First-principles data

P63mc GaN containing 2.7×10²¹ cm⁻³ of Zr_Ga substitutional defects (6.25% of Ga sites), neutral dopants on a regular lattice, r2SCAN cell of the dopant-free crystal, SOC off; LAK on r2SCAN geometries (remark: not checked against measurements; dopant states pin the Fermi level, so the carrier count is an estimate); centre energy of the second-lowest majority-spin Zr d band in the conduction band relative to E<sub>v</sub> 4.71 eV; lower edge of the second-lowest majority-spin Zr d resonance in the conduction band relative to the valence band maximum 4.66 eV; top of the second-lowest majority-spin Zr d level in the conduction band above the valence band edge 4.78 eV; filling of the second-lowest majority-spin Zr d level in the conduction band 0.0 %; fraction of the second-lowest majority-spin Zr d conduction-band state localized on Zr 70 %